formula; space group; functional; magnetic moment per atom [μB per atom]
MoO2F; Cmcm; r²SCAN+rVV10; 0.0